Crystal, Space group, Case, Method, Remark, Result, experiment
W3Mn3Pt2, P-6m2, (11-20) in-plane biaxial strain of +3%, DFT (PBEsol), -, out-of-plane strain normal to (11-20) -2.313 %, -
Sr3Ni2O5, Immm, "+2.4% biaxial strain in the (100) plane, other dimensions held", vdW-DF2, -, net magnetic moment μ 0.2 μB per atom, -
NiAs-type NiTe, P6_3/mmc, "uniaxial strain ∥ [0001]: -3%, transverse dimensions constant", PET-OMat-S (machine-learned potential), without LO-TO splitting, highest-frequency Γ mode without LO–TO splitting 230 cm^-1, -
ThZr2O6, C2/m, -, DFT (PBEsol), -, low-frequency dielectric constant 18, -
W2S3Se, Pmn21, -, PBE+D3(BJ), -, ΔEf -0.9 eV/atom, -
Pt3PdGeSi3, Pm, (010) in-plane biaxial strain of -0.5%, DFT (r2SCAN), -, mean density of states in a window of roughly ±0.2 eV centred on EF 0.226 states/eV per atom; E(ε) − E(0) 0.582 meV atom⁻¹; ⟨σ∥⟩ (tension positive) -1.251 GPa, -
CdZnGeO4, Imma, +1.5% biaxial strain in the (010) plane, MACE-MPA-0 (machine-learned potential), -, E(ε) − E(0) 3.910 meV atom⁻¹; ⟨σ∥⟩ (tension positive) 3.430 GPa, -
CdZn2S3, R3, (0001) in-plane biaxial strain of +2%, DFT (PBE), -, unit cell dimension a 6.995 Å; lattice constant c 19.24 Å; density 4.148 g cm⁻³; mean nearest-neighbour (NN) spacing 2.407 Å; min. Zn–1NN distance 2.359 Å; distance from Zn to its farthest first-shell neighbor 2.448 Å, -
TlYS2, R-3m, -, GLLB-SC, -, calculated Eg (direct) 3.930 eV, -
ordered Hf1.5Zr1.5N2, C2/m, [001] axis strained uniaxially by -1.5%, PET-OMAD-S (machine-learned potential), -, E(ε) − E(0) 2.654 meV atom⁻¹; uniaxial stress (tension positive) -4.131 GPa, -
Ag2Te, Cmce, -, MACE-MPA-0 (machine-learned potential), -, ΔEf 0.0 eV/atom, Ag2Te (P21/c): formation enthalpy -37.2 kJ/mol (298 K)
ordered ScIn0.5Ga0.5S3, Cm, (001) in-plane biaxial strain of -1%, r²SCAN+rVV10, doubtful, average electron effective mass 0.56 m₀, -